Relaxed structures from a DFT study of the aqueous cleavage of the Sn-O bond of Sn(OH)3-OSn(OH)3 (a cluster model of SnO2) by F⁻; 6 further explicit waters

They can include metastable forms and fragments. Learned potentials proposed many of the starting structures.

An intermediate (1 F, 18 H, 13 O and 2 Sn atoms, charge -1, singlet), relaxed in B3LYP-D4 in a continuum of water:
34
pbc="F F F"
O 1.523 -2.192 0.838
Sn 0.083 -1.165 1.791
O -1.32 -1.875 0.24
O -1.52 -0.078 2.478
O 0.321 0.525 0.146
Sn 0.929 0.133 -2.182
O 1.961 1.9 -2.029
O -0.773 1.167 -2.657
O 2.507 -0.857 -1.358
F 1.469 -0.215 -4.097
O -0.322 -2.768 2.97
O 2.194 2.312 0.589
O -3.398 -0.142 0.646
O -0.195 -1.587 -2.051
O 1.32 -0.037 2.961
O -1.823 1.937 -0.318
H 1.904 -1.691 0.077
H -0.909 -1.773 -0.692
H -1.238 0.808 2.756
H 1.473 2.621 -2.456
H 1.031 1.167 0.471
H -0.532 1.08 0.103
H -1.403 0.578 -3.102
H -0.978 -2.534 3.644
H 3.027 1.946 0.921
H 2.265 2.288 -0.405
H -4.301 -0.332 0.94
H -2.172 -1.373 0.235
H -2.554 1.322 -0.097
H 0.371 -2.37 -2.145
H 2.245 -0.242 2.752
H -2.835 -0.05 1.469
H -1.592 1.744 -1.266
H 3.239 -0.248 -1.172

The products' complex (1 F, 18 H, 13 O and 2 Sn atoms, charge -1, singlet), relaxed in B3LYP-D4 in a continuum of water:
34
pbc="F F F"
O -1.52 -3.539 -0.299
Sn -0.034 -2.232 -0.783
O 1.434 -3.108 0.375
O -1.597 -0.998 -1.727
O -0.57 -1.062 0.995
Sn -0.717 2.722 -0.387
O -1.579 1.264 0.809
O -1.223 1.473 -1.965
O 1.189 1.642 -0.265
F -0.027 3.636 1.304
O 0.345 -3.162 -2.555
O -2.398 3.881 -0.46
O 1.27 -0.726 -1.259
O 0.212 4.077 -1.598
O 1.741 -1.481 2.443
O 2.201 1.205 2.166
H -1.851 -3.355 0.593
H 1.147 -3.985 0.673
H -1.424 0.031 -1.811
H -2.475 -1.113 -1.33
H -0.946 -0.105 0.897
H 1.547 1.523 0.662
H 1.663 1.639 2.846
H -0.284 -3.884 -2.704
H 1.75 -2.181 1.725
H -3.124 3.445 0.011
H 1.451 -0.707 -2.212
H 1.183 0.711 -0.681
H -1.699 1.594 1.712
H 1.155 3.867 -1.668
H 0.156 -1.047 1.662
H 1.685 -1.95 3.288
H 2.066 0.238 2.312
H -0.724 1.687 -2.768

An intermediate (1 F, 18 H, 13 O and 2 Sn atoms, charge -1, singlet), relaxed in B3LYP-D4 in a continuum of water:
34
pbc="F F F"
O -1.502 -1.936 0.163
Sn 0.084 -1.046 -1.195
O 1.478 -2.272 -0.275
O -1.543 0.046 -1.954
O 0.337 0.303 0.288
Sn 0.368 2.298 0.323
O -1.01 2.411 -1.389
O 1.845 2.218 -1.345
O 1.75 2.413 1.812
F -1.308 2.338 1.51
O -0.272 -2.574 -2.513
O 0.187 -3.393 1.733
O 1.507 -0.074 -2.379
O 0.359 4.315 0.112
O 0.334 -0.719 2.77
O -2.322 -0.141 2.043
H -1.078 -2.594 0.77
H 1.809 -2.924 -0.913
H -1.311 1.446 -1.682
H -1.664 -0.1 -2.906
H 0.399 -0.35 1.844
H 1.907 1.531 2.183
H -2.097 0.776 1.769
H -1.049 -2.387 -3.06
H 0.803 -3.112 0.993
H 0.278 -4.352 1.827
H 1.249 -0.041 -3.313
H 1.771 1.295 -1.82
H -1.811 2.925 -1.197
H 0.775 4.723 0.887
H 0.352 -1.686 2.64
H -1.514 -0.403 2.539
H -1.878 -1.239 0.773
H 2.764 2.307 -1.041

An intermediate (1 F, 18 H, 13 O and 2 Sn atoms, charge -1, singlet), relaxed in B3LYP-D4 in a continuum of water:
34
pbc="F F F"
O -2.213 -1.898 -0.236
Sn -0.655 -0.913 -1.191
O 0.836 -2.235 -0.135
O -1.829 0.496 -2.201
O -0.412 0.317 0.404
Sn 0.182 2.203 0.593
O -1.356 2.663 -0.952
O 0.678 4.17 0.517
O 1.679 1.631 1.875
F -1.204 2.579 2.024
O -0.709 -2.349 -2.648
O 2.648 -0.777 1.176
O 1.06 -0.165 -2.121
O 1.535 2.074 -1.148
O -0.947 -3.509 1.463
O -0.613 -0.92 2.788
H 1.499 -1.687 0.383
H 0.372 -2.819 0.516
H -2.768 0.255 -2.186
H -1.604 1.825 -1.51
H -1.175 -4.45 1.42
H 2.316 2.345 2.028
H -0.718 -1.859 2.557
H -1.546 -2.835 -2.598
H 2.324 0.134 1.426
H -0.534 -0.463 1.906
H 0.966 -0.164 -3.086
H 2.471 2.143 -0.902
H -1.101 3.366 -1.572
H 1.403 1.141 -1.619
H -2.664 -1.281 0.362
H -1.564 -3.033 0.836
H 3.399 -0.624 0.583
H 0.245 4.64 1.246
